{"compound": "bare anatase TiO2(101)", "system": "surface Ti atom (bonded to 4 O, and to F of the adsorbate; 0.8 Å below the adsorbate-free surface's top heavy atom) beside reacted MoF6 (split into F5Mo (on O and Ti) and F (on Ti)), coverage 0.86 per nm²", "method": "r2SCAN ΔSCF on r2SCAN+rVV10 geometries", "remark": "its lab check passed, but had no case like this; its calibration, in a metal, may not carry over; other products may be lower; less sure, as electrons probably drifted into a level that the hole pulls down; less sure for a transition metal in a compound", "Ti 2p3/2 BE (vs. E_vac of the adsorbate-free surface, one-point calibration to experiment) [eV]": 463.55}
{"compound": "pristine TiN (100) facet", "system": "surface Ti atom (bonded to 5 N, and to N of the adsorbate; 0.1 Å below the adsorbate-free surface's top heavy atom) beside intact adsorbed imidazole, 0.86 nm⁻² coverage", "method": "PBEsol ΔSCF on r2SCAN+rVV10 geometries", "remark": "its lab check passed, but had no case like this; its calibration, in a metal, may not carry over; the hole is probably overscreened in this small cell", "Ti 2p3/2 core-level binding energy (CLBE, Fermi-level reference, aligned to one measured peak) [eV]": 454.88}
{"compound": "clean (001) face of TiSi2 in the C54 structure", "system": "surface Ti atom (bonded to 7 Si, and to N and Ta of the adsorbate; 0.1 Å above the adsorbate-free surface's top heavy atom) beside reacted Ta(NtBu)(NEt2)3 (split into C12H29N3Ta (on Si and Ti) and C4H10N (on Si and Ti)), 0.64 nm⁻² coverage", "method": "PBEsol ΔSCF on r2SCAN+rVV10 geometries", "remark": "its lab check passed, but had no case like this; the thin slab distorts; the surface is metastable, as it has a lower form; its calibration, in a metal, may not carry over; other products may be lower", "Ti 2p3/2 core-level binding energy (CLBE, Fermi-level reference, aligned to one measured peak) [eV]": 453.88}
{"compound": "TiN(001)/a-HfO2/TiN(001) (+5.2 O/nm²)", "system": "Ti atom (bonded to 1 O at 1.83 Å and 5 N at 2.09 to 2.26 Å; in the electrode's outer plane) in a stack", "method": "PBEsol ΔSCF on r2SCAN geometries", "remark": "atoms' shifts narrowly missed their lab check; one small model of the interface; the stack has a lower, rebuilt form", "Ti 2p3/2 core-electron binding energy (CEBE) from the Fermi level, with one-line calibration to experiment [eV]": 456.27, "Ti 2p binding energy shift relative to the average peak position in the electrode interior [eV]": 0.77, "Ti 2p core-level shift in the initial-state approximation, referenced to the mean line inside the electrode [eV]": 0.53, "final-state (screening) contribution to the Ti 2p binding-energy shift, referenced to the electrode-interior average [eV]": 0.24}